clean Co(0001) surface, bis(cyclopentadienyl)cobalt adsorbed on a full inhibitor layer of acetic acid (bound by AcOH → C2H3O2* + ½ H2; 6.8 per nm²), A = 1.47 nm² per cell | transition-state theory on optB88-vdW//r²SCAN+rVV10 (remark: not checked against measurements; its electronic state is in doubt; with estimated vibrations) | lg(k_des/s⁻¹), molecular desorption, T = 150 °C: 12.7
clean Ru(0001) surface, bis(ethylcyclopentadienyl)ruthenium adsorbed on a full inhibitor layer of acetone (bound by acetone → C3H5O* + ½ H2; 4.4 per nm²), A = 1.57 nm² per cell | optB88-vdW//r²SCAN+rVV10 (remark: not checked against measurements) | energy change on adsorption of the intact molecule (negative if bound): -0.93 eV
α-cristobalite SiO2(101) with 4.9 OCH3 per nm², reaction RuO4 → RuO4* (with its Ru=O added across a bond of the surface's Si, which opens), 1.63 nm² cell | rev-vdW-DF2//r²SCAN+rVV10 (remark: r2SCAN+rVV10 missed its lab check on barriers) | energy barrier with respect to the adsorbed state: 1.96 eV | TS energy relative to separated reactants: 1.62 eV
bare TiN(100) slab, reaction [C5HF6O2]* + Mo(CO)6 → [C5HF6O2]Mo(CO)5* + CO at a full inhibitor layer of hexafluoroacetylacetone (enol) (bound by Hhfac → C5HO2F6* + ½ H2; 2.8 per nm²), less one molecule per cell,, A = 1.78 nm², P = 10 Pa | transition-state theory on optB88-vdW//r²SCAN+rVV10 (remark: not checked against measurements; from a constrained structure, not a true saddle; its electronic state is in doubt; with estimated vibrations) | common logarithm of the forward reaction rate coefficient (per second, from the adsorbed state) at 250 °C: -16.3
amorphous HfO2 with 6.7 OH/nm², reaction [C2H3O2]* + Hf(NO3)4 → NO3* + [C2H3O2]Hf(NO3)3* at a full inhibitor layer of acetic acid (bound by AcOH + OH* → C2H3O2* + H2O; 6.7 per nm²), less one molecule per cell,, A = 1.19 nm² per cell | ωB97M-V//r²SCAN+rVV10 (remark: not checked against measurements; one patch of a glass that a learned potential made) | reaction energy to the adsorbed products, relative to the separated reactants: -0.81 eV
hydroxylated (0001) face of hexagonal wurtzite ZnO with OH in bridging positions at 5.6 groups per nm², reaction HfCl4 → HfCl3* + Cl* at a full inhibitor layer of aniline (bound by aniline + OH* → C6H6N* + H2O; 4.9 per nm²), less one molecule per cell,, A = 1.44 nm² per cell | optB88-vdW//r²SCAN+rVV10 (remark: not checked against measurements; a product has no bond to the surface, and might desorb; a surface atom is drawn up, over an unknown barrier; other bonds change too; the polar slab has an unscreened field) | reaction energy to the adsorbed products, relative to the separated reactants: -1.59 eV
bare W(110), MoCl5 adsorbed on a full inhibitor layer of benzenethiol (bound by PhSH → C6H5S* + ½ H2; 2.0 per nm²), less one molecule per cell,, 1.48 nm² cell | rev-vdW-DF2//r²SCAN+rVV10 (remark: not checked against measurements) | energy change on adsorption of the intact molecule (negative if bound): -6.40 eV
bare Ru(0001) versus α-cristobalite SiO2(101) with 4.9 single silanols per nm², initial uptake of bis(cyclopentadienyl)ruthenium with no inhibitor, precursor gas at 10 Pa | transition-state theory on rev-vdW-DF2//r²SCAN+rVV10 (no better than guessing on published processes) (remark: this method missed its lab check on sticking probabilities; first steps on ideal surfaces, not a film's selectivity; this approach missed its lab check on selectivity; uptake on Ru(0001) may be too high) | common logarithm of the uptake-rate ratio Ru(0001)/hydroxylated cristobalite at 250 °C: 19.5 | common logarithm of the uptake-rate ratio Ru(0001)/hydroxylated cristobalite at 350 °C: 16.2
disordered RuO2 layer on Ru(0001), with 3.8 OH per nm² (a model of ruthenium's native oxide), reaction C6H6N* + H2 → aniline + H* at a full inhibitor layer of aniline (bound by aniline + OH* → C6H6N* + H2O; 3.8 per nm²), 1.57 nm² cell, gas at 10 Pa | transition-state theory on optB88-vdW//r²SCAN+rVV10 (remark: r2SCAN+rVV10 missed its lab check on layers' densities and losses; its electronic state is in doubt; one patch of a glass that a learned potential made) | log10 of the site-normalised net rate (s⁻¹) at 150 °C, parallel reactions not considered: -5.1 | log10 of the site-normalised net rate (s⁻¹) at 250 °C, parallel reactions not considered: -3.5 | log10 of the site-normalised net rate (s⁻¹) at 350 °C, parallel reactions not considered: -2.6 | log10 of the site-normalised net rate (s⁻¹) at 450 °C, parallel reactions not considered: -1.9
clean NiSi(010) (Pnma setting, b the shortest axis), reaction MoO2Cl2 → MoO2Cl* + Cl*, A = 1.13 nm² per cell | rev-vdW-DF2//r²SCAN+rVV10 (remark: not checked against measurements; the slab has a lower form) | reaction energy to the adsorbed products, relative to the separated reactants: -3.19 eV
amorphous Al2O3 with 7.2 OH per nm², bis(acetylacetonato)dioxomolybdenum adsorbed on a full inhibitor layer of acetic acid (bound by AcOH + OH* → C2H3O2* + H2O; 5.4 per nm²), less one molecule per cell,, 1.11 nm² cell | transition-state theory on optB88-vdW//r²SCAN+rVV10 (remark: not checked against measurements; one patch of a glass that a learned potential made; the reference layer relaxed to a lower form; the slab has a lower form; with estimated vibrations) | activation energy of non-dissociative desorption at 250 °C (Arrhenius): 1.34 eV | lg(k_des/s⁻¹), molecular desorption, T = 150 °C: 2.6 | lg(k_des/s⁻¹), molecular desorption, T = 250 °C: 5.7 | lg(k_des/s⁻¹), molecular desorption, T = 350 °C: 7.7
Si0.5Ge0.5(100)-(2×1), with one H on each dimer atom, reaction Ge-H* + MoOCl4 → Ge-MoOCl3* + HCl, 1.22 nm² cell, gas at 10 Pa | transition-state theory on rev-vdW-DF2//r²SCAN+rVV10 (remark: this method missed its lab check on sticking probabilities; an electron probably moves on adsorption; one random arrangement of the alloy; with estimated vibrations) | log10 of the site-normalised net rate (s⁻¹) at 150 °C, parallel reactions not considered: -0.3 | log10 of the site-normalised net rate (s⁻¹) at 250 °C, parallel reactions not considered: -0.2 | log10 of the site-normalised net rate (s⁻¹) at 350 °C, parallel reactions not considered: -0.1 | log10 of the site-normalised net rate (s⁻¹) at 450 °C, parallel reactions not considered: 0.0